CsLaCdS3 in Cmcm by DFT-PBEsol => formation energy per atom -1.49 eV per atom
TiNbAl2 in P4/mmm, 1/1 superlattice by r²SCAN+SOC => formation energy per atom -0.41 eV per atom
W4Ni in I4/m by optPBE-vdW => theoretical VBM–CBM gap 0.00 eV
ordered NbSe0.5S0.5 in Pmm2, 4/4 superlattice by TPSS => DOS near E_F (about ±0.4 eV) 0.678 states/eV per atom